hydroxylated α-cristobalite SiO<sub>2</sub>(101) (single silanols, 4.9 OH/nm²), band of the O-H stretch of OH bonded to Si (mixed with the O-H stretch of weakly hydrogen-bonded OH bonded to Si; one mode per cell) at the reacting site after the step O-SiMe3* + AlMe3 → O-AlMe2* + SiMe4 (earlier: SiMe3(NMe2) binds at O-H and loses NMe2 as HNMe2), 1.6 nm² surface cell | rev-vdW-DF2 (remark: the product may have lower forms) | mean length of the stretching bonds: 0.974 Å